First-principles data

PBE0-D3(BJ)//ωB97X-D3(BJ) predicts that the gas-phase ion-pair formation e⁻ + AsMe2(OSiMe3) → AsMe2⁺ + OSiMe3⁻ + e⁻ (remark: not checked against measurements) has a thermodynamic threshold energy at 0 K of 8.73 eV.
PBEsol predicts that Co substituting for Mo at the (114)[1-10] symmetric tilt grain boundary in C11b MoSi2 (one solute atom per 0.81 nm²) (remark: not checked against measurements) has an energy change on moving the solute from a substitutional site in bulk MoSi2 to the most stable segregation site of -1.82 eV.
r2SCAN gives (0001) cleavage through a layer of substitutional Co on Ru sites in hexagonal ruthenium (Ru) (No. 194) (Co coverage 3.95 atoms nm⁻² or 1 per 4 primitive 1×1 cells, no net cell charge, cleavage through a 2.13 Å interlayer gap) a decohesion stress at 2.2 Å opening without atomic relaxation of 7.14 GPa.
TASK on r²SCAN+rVV10 geometries predicts that a shorted capacitor of polar (Pca21) Hf0.5Zr0.5O2 (001) between N-ended TiN(111) electrodes (8 cation planes thick, ordered alloy, rock-salt TiN strained to fit the film, abrupt single-domain model, polarization counted from cubic fluorite, with 1 O added for each outermost cation at its top interface, polarized toward the top interface) (remark: the same calculation in HSE06 missed its lab check; an electrode reconstructed) has an n-type SBH (polarization away from the interface) of 2.51 eV, an n-type Schottky barrier with polarisation pointing towards the interface of 2.66 eV, a hole SBH at the interface on the tail side of the polarization vector of 2.83 eV and a hole Schottky barrier height with polarization pointing toward the interface of 2.68 eV.
HSE06 gives the (Va_Mg–Ti_Mg) defect complex in magnesium oxide (MgO) (charge -2, spin 1, about C2v symmetry, nucleus: Ti with 6 O at 2.09 to 2.21 Å, part of the defect and with the most spin) (remark: transition-metal guests' couplings missed their lab check; much of the isotropic part may be the PAW potential's error; the orbital term is left out, and may be large) an isotropic hyperfine parameter a for ⁴⁷Ti of 39.4 MHz.
HSE06 predicts that O vacancy in the vicinity of the a-HfO2/a-La2O3 interface (at a depth of 2.2 Å in amorphous HfO2 from interface 2, 4-fold coordinated by Hf) (remark: one site in one model; this method missed its lab check) has an isotropic Hf-177 hyperfine coupling constant of the atom with the largest spin density, charge state -1 of 49.3 MHz.
CCSD(T) with measured sublimation enthalpies gives the reaction MoO2(acac)2(g) + 3 BH3(g) → Mo(s) + 2 CH2CCHCCH(g) + 3 BH2OH(g) + 3 H2O(g) (acac: acetylacetonate) a heat of reaction at 298 K (ΔH) of 2.44 eV.
HSE06 predicts that He hopping between interstitial positions in wurtzite beryllium oxide (path: the lowest for long-range travel along one line, charge 0) (remark: not checked against measurements) has a lowest principal value of the elastic dipole difference, saddle point minus orientation-averaged ground state (positive = expansive) of -5.0 eV, a ΔP2 (ΔP1 ≤ ΔP2 ≤ ΔP3), principal values of the saddle-point elastic dipole minus the orientation-averaged ground-state dipole, positive = expansive of 7.1 eV and a ΔP_max, largest principal elastic dipole of the transition state after subtracting the orientation-averaged ground-state dipole (positive for dilatation of the crystal) of 7.1 eV.